First-principles data

Q: What does ωB97X-D3(BJ) give for gaseous AlBr3(NHMe2)⁺ (doublet, cation of: tribromo(dimethylamine)aluminium)?
A: The largest Br-Al-N angle is 111 degrees.